## Ru2PtCu2Al3 [Cmm2]
PBEsol results
density of states within about 0.2 eV of the Fermi energy: 0.613 states/eV per atom

## tetragonal BaNi2P2 [I4/mmm], under biaxial strain of +3.6% in the (001) plane, other dimensions fixed
HSE12 results
remark: doubtful: it relaxed to a cell whose proportions differ from the given one's by over 8%
density of states within about 0.2 eV of the Fermi energy: 0.445 states/eV per atom
strain energy Es: 28.85 meV per atom
average of the two in-plane principal stresses (tension taken as positive): 5.848 GPa

## cubic CdPdNiIn [F-43m]
SOGGA11 results
density of states within about 0.2 eV of the Fermi energy: 0.533 states/eV per atom
Fermi velocity averaged over the Fermi surface: 6.956 10⁵ m/s

## hexagonal TaCu2 [P6/mmm]
BEEF-vdW results
density of states within about 0.2 eV of the Fermi energy: 0.356 states/eV per atom
Fermi velocity averaged over the Fermi surface: 4.945 10⁵ m/s

## tetragonal CoNiZn2 [P4/mmm]
PBEsol results
density of states within about 0.2 eV of the Fermi energy: 0.944 states/eV per atom
Fermi velocity averaged over the Fermi surface: 2.783 10⁵ m/s
electron spin polarization in an energy window around EF: -63.00 %
G_VRH: 55.02 GPa
aggregate Young's modulus Y (VRH): 148.6 GPa
C11: 244.2 GPa

## tetragonal HfZnGa2 [P4/mmm]
PBEsol results
density of states within about 0.2 eV of the Fermi energy: 0.282 states/eV per atom
Fermi velocity averaged over the Fermi surface: 8.150 10⁵ m/s
G_VRH: 69.16 GPa
aggregate Young's modulus Y (VRH): 173.1 GPa
C11: 198.8 GPa
C12: 71.66 GPa

## rhombohedral BaSrPdMg [R3m]
HSE06 results
density of states within about 0.2 eV of the Fermi energy: 0.564 states/eV per atom

## tetragonal HfZrZnIn [I4/mmm], under an applied pressure of 5 GPa
r²SCAN+D3(BJ)-ATM results
density of states within about 0.2 eV of the Fermi energy: 0.749 states/eV per atom

## orthorhombic ZrNb2Si6 [C222]
WC results
density of states within about 0.2 eV of the Fermi energy: 0.231 states/eV per atom

## tetragonal BaMg2Cu2 [I4/mmm]
rev-vdW-DF2 results
density of states within about 0.2 eV of the Fermi energy: 0.523 states/eV per atom

## hexagonal Ni6Ge2Si [P-62m], biaxial ε∥ = -2%, (0001) plane
PBEsol results
density of states within about 0.2 eV of the Fermi energy: 0.298 states/eV per atom
strain energy Es: 0.751 meV per atom
average of the two in-plane principal stresses (tension taken as positive): -0.616 GPa

## tetragonal Sr2GaO4 [I4/mmm], cell parameters taken from Sr2AlO4
r2SCAN results
remark: doubtful: the average over energy may be far from the value at the Fermi level itself, and can even change the other way
density of states within about 0.2 eV of the Fermi energy: 1.348 states/eV per atom

## tetragonal Rh2CuGe [P4/mmm]
HSE06 results
density of states within about 0.2 eV of the Fermi energy: 0.347 states/eV per atom
Fermi velocity averaged over the Fermi surface: 4.781 10⁵ m/s

## orthorhombic TiHf2NbC4 [Pmm2]
HSE06 results
density of states within about 0.2 eV of the Fermi energy: 0.169 states/eV per atom

## trigonal HfPtSe3Te [P3m1], biaxial ε∥ = +1.5%, (0001) plane
optB88-vdW results
density of states within about 0.2 eV of the Fermi energy: 0.134 states/eV per atom
strain energy Es: 4.716 meV per atom
average of the two in-plane principal stresses (tension taken as positive): 1.935 GPa

## Sc3InB4 [Pmmm]
r2SCAN results
density of states within about 0.2 eV of the Fermi energy: 0.350 states/eV per atom

## monoclinic Al2B2N2SbAs [Cm]
PBEsol results
density of states within about 0.2 eV of the Fermi energy: 0.046 states/eV per atom
G_VRH: 83.80 GPa
aggregate Young's modulus Y (VRH): 207.7 GPa
Poisson's ratio (Hill): 0.239
aggregate compressional wave velocity VP: 7.230 km s⁻¹
polycrystalline shear wave velocity: 4.234 km s⁻¹

## PtGa [P63/mmc], on the lattice of PtSn
LDA results
density of states within about 0.2 eV of the Fermi energy: 0.331 states/eV per atom
Fermi velocity averaged over the Fermi surface: 7.926 10⁵ m/s

## tetragonal HfZr3Cu2 [P4mm]
r²SCAN+rVV10 results
density of states within about 0.2 eV of the Fermi energy: 0.528 states/eV per atom

## orthorhombic Cr5Cu [Cmmm]
r2SCAN results
density of states within about 0.2 eV of the Fermi energy: 0.860 states/eV per atom

## NaCl-type scandium monoselenide
LDA+SOC results
density of states within about 0.2 eV of the Fermi energy: 0.639 states/eV per atom
Fermi velocity averaged over the Fermi surface: 6.290 10⁵ m/s

## rhombohedral In4PSb3 [R3m], biaxial ε∥ = -1.5%, (0001) plane
r2SCAN results
density of states within about 0.2 eV of the Fermi energy: 0.035 states/eV per atom
strain energy Es: 4.649 meV per atom
average of the two in-plane principal stresses (tension taken as positive): -1.550 GPa

## orthorhombic MoCu3 [Pmmn], cell parameters taken from MoNi3
PBEsol results
density of states within about 0.2 eV of the Fermi energy: 0.845 states/eV per atom

## orthorhombic NiZnGa [Pmmm]
AM05 results
density of states within about 0.2 eV of the Fermi energy: 0.377 states/eV per atom
Fermi velocity averaged over the Fermi surface: 7.102 10⁵ m/s